Calculated properties

1. SiH₂Cl₂ adsorbed on Ni-terminated δ-Ni₂Si(100) (axes b < a < c): rev-vdW-DF2 shortest bond from adsorbate Si to surface Ni 2.31 Å, shortest bond from adsorbate H to surface Ni 1.52 Å, Cl-Si bond length within the adsorbate 2.08 Å, Si-H bond length within the adsorbate 1.79 Å